crystal  symmetry  case  functional  remark  result
TiZrHf$_{2}$N$_{2}$  Amm2  (0 1 0) surface, d$_{slab}$ = 3.7 Å  hybrid DFT (HSE06)  -  density of states within about 0.2 eV of the Fermi level 0.664 states/eV per atom
MoNi2  I4/mmm  (001) surface, 21.5 Å film  r²SCAN+rVV10  -  density of states within about 0.2 eV of the Fermi level 0.992 states/eV per atom
InIr$_{2}$Mg  Fm$\bar{3}$m  (1 1 0) surface, d$_{slab}$ = 8.9 Å  DFT (PBEsol)  doubtful  density of states within about 0.2 eV of the Fermi level 0.801 states/eV per atom
Au$_{2}$Nb  P6/mmm  -  HLE17  -  density of states within about 0.2 eV of the Fermi level 0.351 states/eV per atom; mean Fermi velocity 5.315 10⁵ m/s